- Tl2SnSe2 (R-3m), (01-18) surface: r2SCAN+rVV10 surface energy 0.3 J/m^2
- (310) tetragonal Mo3Sb5Te2 surface (I4/mmm): r2SCAN+rVV10 (remark: may be polar) surface energy 1.4 J/m^2
- (110) triclinic BeCd2ZnAs8 surface (P1): r2SCAN+rVV10 surface energy 0.7 J/m^2
- (111) monoclinic Te8S surface (C2): r2SCAN surface energy 0.1 J/m^2
- (0001) trigonal K3Na3MgMn12Ga4As12Te4 surface (P-3m1): r2SCAN surface energy 0.3 J/m^2
- (10-14) rhombohedral Rb10Pt9S14 surface (R3m): r2SCAN (remark: may be polar) surface energy 0.4 J/m^2
- (001) tetragonal Sr3Sn2O5S2 surface (I4/mmm): r2SCAN+rVV10 surface energy 0.4 J/m^2
- (120) orthorhombic BePtS surface (Pca2_1): r2SCAN (remark: perhaps lowered by a distortion) surface energy 0.3 J/m^2
- (210) orthorhombic TaNiOs surface (Pnma), spin-paired calculation: r2SCAN surface energy 2.7 J/m^2
- ZnIn22SnO32 (R3m), (0001) surface: r2SCAN+rVV10 surface energy 0.6 J/m^2
- (102) tetragonal AIS surface: r2SCAN+rVV10 surface energy 0.6 J/m^2
- (010) orthorhombic ordered Sn0.25Ge0.75O2 surface (Immm): r2SCAN surface energy 1.1 J/m^2
- (001) tetragonal LiZrSe2 surface (I4_1/amd): r2SCAN surface energy 0.4 J/m^2
- (111) cubic TiSi31C32 surface (P-43m): r2SCAN (remark: may be polar) surface energy 3.9 J/m^2
- (01-12) rhombohedral CsLaCd2Te2S2 surface (R-3m): r2SCAN+rVV10 surface energy 0.4 J/m^2
- (110) tetragonal Y5GeTe4 surface (I4/m): r2SCAN+rVV10 surface energy 0.8 J/m^2